Computed values

r2SCAN+U gives RhAu2FeO4 (R-3m) a largest atomic moment of 3.99 μB, a magnetisation of 0.00 T and a lead of parallel spins over the best other order of -10 meV per magnetic atom.